First-principles data

According to r2SCAN, Rh₄NiAgAl₆ (space group C2/m) has a volume of 13.5 Å³/atom.
At the rev-vdW-DF2 level, Hf4SnS7Se3 (space group P3m1) shows a volume of 23.1 Å³/atom.